First-principles data

[GGA-PBEsol] Ta4Mo2ZnGa3 intermetallic (#38): formation energy = -0.16 eV/atom
[HSE06+D3(BJ)] In8TeS2Se5 (#156), P-on-S substitution (P_S) (site 1 of 2), 1 of 6 replaced (remark: doubtful): net spin moment of the cell = 0.993 μB, largest spin moment on one atom = 0.223 μB
[r2SCAN+SOC] (110) wurtz-stannite ZnAg2SiS4 surface, 10.0 Å thick film: ionization energy = 5.75 eV
[r²SCAN] VSr3Si2O8 (#164), neutral Sr-site vacancy (v_Sr) (6-fold site), 42-atom simulation cell: net spin moment of the cell = 7 μB, largest spin moment on one atom = 2.333 μB
[GGA-PBEsol] cerium platinum aluminum germanide (CePtAl4Ge2) (#166), neutral Al-site vacancy (V_Al) (4-fold site), 32-atom simulation cell: net spin moment of the cell = 1.061 μB, largest spin moment on one atom = 0.277 μB
[BEEF-vdW] palladium nickel antimonide (Pd2NiSb6) (#162): density of states within about 0.2 eV of the Fermi level = 0.407 states/eV per atom
[HSE] Ga4BAs5 (R3m), neutral Ga-on-B antisite, 70-atom cell, from the pure elements (remark: doubtful: it includes the strain energy of another functional's geometry): formation energy = -2.33 eV
[r²SCAN] Co4Pt3Ni (Immm) (remark: without LO-TO splitting): highest zone-center phonon frequency = 251 cm-1
[SOGGA] LaCoNiGa5 intermetallic (#44): volume = 16.3 Å³/atom
[GAM] Au4Al3 intermetallic (#139), neutral H interstitial (H_i), 35-atom simulation cell: density of states within about 0.4 eV of the Fermi level = 0.217 states/eV per atom
[r²SCAN] MnZnGa2 intermetallic (#123), Al-on-Zn substitution (Al_Zn), 1 of 8 replaced (remark: doubtful): substitution energy = -0.02 eV
[GGA-PBEsol] SrMg2AuGa intermetallic (#107): bulk modulus = 50 GPa